Formula & Symmetry & System & Method & Result \\
\hline
La4SnBi2 & I-42d & (110) surface, ending in half a plane of Sn over La & r2SCAN+rVV10 & mean surface excess energy per unit area 1.01 J/m²; isotropic part of the mean tensile surface stress 0.3 N/m \\
Hf$_{2}$AlN (hafnium aluminum nitride) & R$\bar{3}$m, No. 166 & (0001) face, Al termination above Hf and, on the other side, Hf termination above N & DFT-r2SCAN & mean surface excess energy per unit area 2.02 J/m²; isotropic part of the mean tensile surface stress 1.8 N/m \\
AgCuIn$_{2}$Se$_{4}$ (silver copper indium selenide) & I$\bar{4}$, No. 82 & (001) face, half a layer of CuIn termination above 2 Se & r2SCAN+rVV10 & mean surface excess energy per unit area 0.70 J/m²; isotropic part of the mean tensile surface stress 0.6 N/m \\
Y-Pt-In compound YPtIn & P$\bar{6}$2m, No. 189 & (11$\bar{2}$1) face, PtIn termination above Y and, on the other side, 2 Pt termination above 2 Y & DFT-r2SCAN & mean surface excess energy per unit area 1.17 J/m²; isotropic part of the mean tensile surface stress 1.3 N/m \\
Pd$_{3}$Bi$_{2}$S$_{2}$ (palladium bismuth sulfide) & I2$_{1}$3, No. 199 & (110) face, half a layer of Pd termination above S & DFT-r2SCAN & mean surface excess energy per unit area 0.59 J/m²; isotropic part of the mean tensile surface stress 0.5 N/m \\
SrSbAs & P2$_{1}$/m, No. 11 & (001) face, Sb termination above Sb and, on the other side, Sr termination above As & r2SCAN+rVV10 & mean surface excess energy per unit area 0.91 J/m²; isotropic part of the mean tensile surface stress -0.5 N/m \\
LaNi4Rh & Cmmm & (010) surface, ending in Ni over 2 Ni and, on the other side, ending in LaRh over Ni & DFT-r2SCAN & mean surface excess energy per unit area 1.73 J/m²; isotropic part of the mean tensile surface stress 1.7 N/m \\
CrGa4 & Im-3m & (211) surface, ending in 2 Ga over CrGa2 and, on the other side, ending in CrGa2 over 2 Ga & DFT-r2SCAN & mean surface excess energy per unit area 1.65 J/m²; isotropic part of the mean tensile surface stress 0.0 N/m \\
ZrTiNi$_{2}$Cu$_{2}$Al$_{2}$ & P$\bar{4}$m2, No. 115 & (100) face, TiNiCuAl termination above ZrNiCuAl and, on the other side, ZrNiCuAl termination above TiNiCuAl & DFT-r2SCAN & mean surface excess energy per unit area 1.95 J/m²; isotropic part of the mean tensile surface stress 2.4 N/m \\
Mn$_{2}$AlC (manganese aluminum carbide) & P6$_{3}$/mmc, No. 194 & (0001) face, Mn termination above C and, on the other side, Al termination above Mn & DFT-r2SCAN & mean surface excess energy per unit area 2.03 J/m²; isotropic part of the mean tensile surface stress 0.6 N/m \\
Tm-Co-Bi compound Tm$_{6}$CoBi$_{2}$ & P$\bar{6}$2m, No. 189 & (11$\bar{2}$0) face, Tm termination above 2 Tm and, on the other side, 2 Tm termination above CoBi$_{2}$ & r2SCAN+rVV10 & mean surface excess energy per unit area 1.15 J/m²; isotropic part of the mean tensile surface stress 1.0 N/m \\
Sc2RhB6 & Pbam & (010) surface, ending in Sc over RhB and, on the other side, ending in Sc over B & DFT-r2SCAN & mean surface excess energy per unit area 3.13 J/m²; isotropic part of the mean tensile surface stress 2.0 N/m \\
Ag2GaSbTe4 & Fmm2 & (111) surface, ending in Ag over Te and, on the other side, ending in Te over Sb & r2SCAN+rVV10 & mean surface excess energy per unit area 0.41 J/m²; isotropic part of the mean tensile surface stress 0.3 N/m \\
YPt$_{2}$Ge$_{2}$ (yttrium platinum germanide) & P4/nmm, No. 129 & (001) face, Y termination above Pt and, on the other side, Ge termination above 2 Pt & DFT-r2SCAN & mean surface excess energy per unit area 1.46 J/m²; isotropic part of the mean tensile surface stress 0.6 N/m \\
CuHg$_{2}$BS$_{4}$ & I$\bar{4}$, No. 82 & (102) face, S termination above CuHg$_{2}$BS and, on the other side, 2 S termination above CuHg$_{2}$BS & DFT-r2SCAN & mean surface excess energy per unit area 0.28 J/m²; isotropic part of the mean tensile surface stress 0.1 N/m \\
Y-Au-In compound Y$_{3}$Au$_{2}$In & P4/mmm, No. 123 & (100) face, Au$_{2}$In termination above 3 Y and, on the other side, 3 Y termination above Au$_{2}$In & DFT-r2SCAN & mean surface excess energy per unit area 1.34 J/m²; isotropic part of the mean tensile surface stress 0.7 N/m \\
filled skutterudite LaRu4As12 & Im-3 & (211) surface, ending in As over LaRu2 and, on the other side, ending in As over As and As & DFT-r2SCAN & mean surface excess energy per unit area 1.42 J/m²; isotropic part of the mean tensile surface stress 0.4 N/m \\
CuPt-ordered GaAlAs$_{2}$ & R3m, No. 160 & (01$\bar{1}$8) face, GaAlAs$_{2}$ termination above GaAlAs$_{2}$ & DFT-r2SCAN & mean surface excess energy per unit area 0.79 J/m²; isotropic part of the mean tensile surface stress 0.6 N/m \\
V$_{5}$Al$_{2}$C$_{3}$ (vanadium aluminum carbide) & R$\bar{3}$m, No. 166 & (10$\bar{1}$1) face, V termination above C, Al, V and V and, on the other side, Al termination above V, V, C, C and V & DFT-r2SCAN & mean surface excess energy per unit area 2.49 J/m²; isotropic part of the mean tensile surface stress 2.0 N/m \\
Tm2MgSe4 & Fd-3m & (100) surface, ending in half a plane of Mg over Tm2Se4 & r2SCAN+rVV10 & mean surface excess energy per unit area 0.66 J/m²; isotropic part of the mean tensile surface stress 1.4 N/m \\
YAgTe2 & P3m1 & (10-12) surface, ending in AgTe over Y and, on the other side, ending in Te over Y & r2SCAN+rVV10 & mean surface excess energy per unit area 0.42 J/m²; isotropic part of the mean tensile surface stress 0.6 N/m \\
Ba$_{2}$TiIrO$_{6}$ (barium titanium iridium oxide) & Fm$\bar{3}$m, No. 225 & (100) face, TiIrO$_{4}$ termination above Ba$_{2}$O$_{2}$ and, on the other side, Ba$_{2}$O$_{2}$ termination above TiIrO$_{4}$ & DFT-r2SCAN & mean surface excess energy per unit area 1.26 J/m²; isotropic part of the mean tensile surface stress 2.7 N/m \\
Zr-Rh-Ir compound Zr$_{4}$RhIr & I422, No. 97 & (110) face, 2 Zr termination above Zr and, on the other side, Zr termination above RhIr & DFT-r2SCAN & mean surface excess energy per unit area 1.88 J/m²; isotropic part of the mean tensile surface stress 1.2 N/m \\
Mg$_{2}$CrIr$_{5}$B$_{2}$ (magnesium chromium iridium boride) & P4/mbm, No. 127 & (001) face, Mg$_{2}$CrB$_{2}$ termination above 5 Ir and, on the other side, 5 Ir termination above Mg$_{2}$CrB$_{2}$ & DFT-r2SCAN & mean surface excess energy per unit area 2.75 J/m²; isotropic part of the mean tensile surface stress 2.5 N/m \\
HfZr$_{3}$N$_{4}$ (hafnium zirconium nitride) & Pm$\bar{3}$m, No. 221 & (210) face, Zr$_{2}$N$_{2}$ termination above HfZrN$_{2}$ and, on the other side, HfZrN$_{2}$ termination above Zr$_{2}$N$_{2}$ & DFT-r2SCAN & mean surface excess energy per unit area 2.31 J/m²; isotropic part of the mean tensile surface stress 2.3 N/m \\
U-Pt-Al compound UPtAl & P$\bar{6}$2m, No. 189 & (0001) face, Pt$_{2}$Al$_{3}$ termination above U$_{3}$Pt and, on the other side, U$_{3}$Pt termination above Pt$_{2}$Al$_{3}$ & DFT-r2SCAN & mean surface excess energy per unit area 1.73 J/m²; isotropic part of the mean tensile surface stress 2.0 N/m \\
C15 HfCo2 & Fd-3m & (100) surface, ending in Hf over 2 Co and, on the other side, ending in 2 Co over Hf & DFT-r2SCAN & mean surface excess energy per unit area 2.64 J/m²; isotropic part of the mean tensile surface stress 1.9 N/m \\
Nb$_{5}$N$_{6}$ (niobium nitride) & P6$_{3}$/mcm, No. 193 & (10$\bar{1}$0) face, NbN$_{2}$ termination above Nb$_{2}$N$_{2}$ and, on the other side, Nb$_{2}$N$_{2}$ termination above Nb$_{2}$N$_{2}$ & DFT-r2SCAN & mean surface excess energy per unit area 2.56 J/m²; isotropic part of the mean tensile surface stress 0.1 N/m \\
Mg$_{2}$B$_{25}$ (magnesium boride) & P$\bar{4}$n2, No. 118 & (110) face, MgB$_{1.5}$ (out of MgB$_{2}$) termination above 2 B and, on the other side, 0.5 B (out of MgB$_{2}$) termination above 2 B & DFT-r2SCAN & mean surface excess energy per unit area 2.80 J/m²; isotropic part of the mean tensile surface stress 0.4 N/m \\
MgSi$_{23}$ (magnesium silicide) & Pm$\bar{3}$n, No. 223 & (100) face, Mg (out of MgSi$_{6}$) termination above 2 Si and, on the other side, 6 Si (out of MgSi$_{6}$) termination above 2 Si & DFT-r2SCAN & mean surface excess energy per unit area 1.16 J/m²; isotropic part of the mean tensile surface stress -0.6 N/m \\
CaZnFe(AsO$_{4}$)$_{2}$(O$_{2}$) & P$\bar{1}$, No. 2 & (010) face, Ca (out of CaFe) termination above O and, on the other side, O termination above Fe (out of CaFe) and O & r2SCAN+U & mean surface excess energy per unit area 0.74 J/m²; filled surface-state position with respect to the VB maximum 0.14 eV; energy separation of unfilled surface states below the conduction-band bottom 0.12 eV; isotropic part of the mean tensile surface stress -0.6 N/m \\
Sr-Au-In compound SrAu$_{6}$In$_{4}$ & P$\bar{6}$, No. 174 & (11$\bar{2}$0) face, In termination above In and Au and, on the other side, SrIn termination above Au & DFT-r2SCAN & mean surface excess energy per unit area 0.68 J/m²; isotropic part of the mean tensile surface stress 0.8 N/m \\